{"formula": "half-reaction [Au(OH)4]⁻(aq) + 2 H⁺(aq) + 2 e⁻ → [Au(OH)2]⁻(aq) + 2 H2O", "xc": "r²SCAN-D4/SMD//B3LYP-D4 with 12 explicit outer waters", "remark": "the method's mean absolute error on like measurements is 0.30 V", "standard reduction potential vs SHE [V]": 0.84}
{"formula": "aqueous half-reaction [RuOF5]⁻ + 2 H⁺ + 2 e⁻ ⇌ [RuF5(H2O)]⁻", "xc": "ωB97M-V/SMD//B3LYP-D4 with no outer waters", "remark": "this method missed its lab check; the method's mean absolute error on like measurements is 0.49 V; a closed shell was kept, though an open one is lower", "standard reduction potential vs SHE [V]": 1.89}
{"formula": "the aqueous half-reaction [Sn(OH)3(H2O)3]⁺ + 2 e⁻ ⇌ [Sn(OH)3]⁻ + 3 H2O", "xc": "ωB97M-V/SMD//B3LYP-D4 with 12 explicit outer waters plus a DLPNO-CCSD(T) correction found without them", "remark": "the method's mean absolute error on like measurements is 0.09 V; a structure keeps a stray imaginary mode", "standard reduction potential vs SHE [V]": -0.30}
{"formula": "the aqueous half-reaction [Cu(NH2OH)2(H2O)4]²⁺ + e⁻ ⇌ [Cu(NH2OH)2(H2O)]⁺ + 3 H2O", "case": "ligand, in any protonation state: hydroxylamine", "xc": "LC-ωPBE-D3(BJ)/SMD//B3LYP-D4 with no outer waters and a literature proton hydration energy", "remark": "the same calculation in ωB97M-V/SMD missed its lab check; the method's mean absolute error on like measurements is 0.44 V", "standard reduction potential vs SHE [V]": 0.83}
{"formula": "reduction half-reaction [Ti(OH)3(H2O)3]⁺ + H⁺ + e⁻ ⇌ [Ti(OH)2(H2O)4]⁺ in aqueous solution", "xc": "PBE0-D3(BJ)/SMD//B3LYP-D4 with no outer waters", "remark": "the same calculation in ωB97M-V/SMD missed its lab check; the method's mean absolute error on like measurements is 0.38 V", "standard reduction potential vs SHE [V]": -0.21}
{"formula": "electrode reaction [SnCl3(H2O)3]⁺ + 2 e⁻ = [SnCl3]⁻ + 3 H2O in water", "xc": "ωB97M-V/SMD//B3LYP-D4 with 12 explicit outer waters", "remark": "the method's mean absolute error on like measurements is 0.19 V", "standard reduction potential vs SHE [V]": 0.04}
{"formula": "aqueous half-reaction [Ni(H2O)6]³⁺ + e⁻ ⇌ [Ni(H2O)6]²⁺", "xc": "PBE0-D3(BJ)/SMD//B3LYP-D4 with no outer waters and a literature proton hydration energy", "remark": "the same calculation in ωB97M-V/SMD missed its lab check; the method's mean absolute error on like measurements is 0.38 V", "standard reduction potential vs SHE [V]": 3.73}
{"formula": "one-electron reduction of [Ni(OH)2(H2O)4]⁺ to [Ni(OH)2(H2O)4] in aqueous solution", "xc": "ωB97M-V/C-PCM//B3LYP-D4 with no outer waters and a literature proton hydration energy", "remark": "the same calculation in ωB97M-V/SMD missed its lab check", "standard reduction potential vs SHE [V]": 1.61}